Calculations on Fe₂TeSeS₂ (space group Pm) (+1% biaxial strain parallel to (100)) with r²SCAN yield a DOS within ~0.2 eV of EF of 0.097 states/eV per atom, a strain-induced change in total energy of 2.510 meV per atom and an average in-plane stress (σxx + σyy)/2 (tensile > 0) of 2.595 GPa.
Calculations on CuInBr₄ (space group C2/m) (+2.4% (100) biaxial strain, out-of-plane dimension fixed) with LDA yield an average in-plane stress (σxx + σyy)/2 (tensile > 0) of 1.893 GPa.
Calculations on HgZnO2 (space group R-3m) (-2.4% biaxial strain in the (10-10) plane) with optB88-vdW (remark: doubtful: a label or description may not fit the structure that was computed) yield a conduction-band effective mass of 0.42 m_e.
Calculations on TaPt₃Se₈ (space group C2/m) (under an applied pressure of 4 GPa) with LDA yield a DOS within ~0.4 eV of EF of 0.353 states/eV per atom.
With CHGNet 0.3.0 (machine-learned potential), we obtain for Ge₃Si₃C₂ (space group Pmm2) ([001] axis strained by -3.6%, remaining dimensions unchanged) (remark: doubtful: it relaxed to a cell whose proportions differ from the given one's by over 8%) a strain-induced change in total energy of 12.59 meV per atom and a σ_uniaxial (tensile > 0) of -7.376 GPa.
With Stillinger-Weber (force field), we obtain for Cd₅Hg₃S₈ (space group P3m1) (+1.6% (11-20) biaxial strain, out-of-plane dimension fixed) a strain-induced change in total energy of 5.907 meV per atom and an average in-plane stress (σxx + σyy)/2 (tensile > 0) of 2.312 GPa.
Calculations on MgBeHg₂Te₄ (space group P3m1) with PET-MAD-S 1.6 (machine-learned potential) yield an average volume per atom of 31.8 Å^3/atom.
Calculations on Nb₃Ir (space group Pm-3n) with LDA yield a DOS within ~0.2 eV of EF of 0.683 states/eV per atom.
With GAM, we obtain for In₄N₂AsSb (space group P-4m2) (+0.5% [100] uniaxial strain) a DOS within ~0.2 eV of EF of 0.251 states/eV per atom.
With CHGNet 0.3.0 (machine-learned potential), we obtain for MgTi₂TaO₆ (space group R3) (remark: without LO-TO splitting) a highest-frequency Γ mode without LO–TO splitting of 475 1/cm.
With MACE-MPA-0 (machine-learned potential), we obtain for Sc₄AsTe₄ (space group I4/m) a C44 of 24.04 GPa, a Hill-averaged Poisson ratio of 0.223, a polycrystalline longitudinal sound velocity of 4.100 km/s, a shear sound speed (polycrystalline) of 2.447 km/s and a Debye temperature from elastic constants of 267.9 K.
With rigid-ion Morse (force field), we obtain for zinc silicate-V (space group Imma) (-1.2% biaxial strain parallel to (100)) a strain-induced change in total energy of 3.135 meV per atom and an average in-plane stress (σxx + σyy)/2 (tensile > 0) of -4.469 GPa.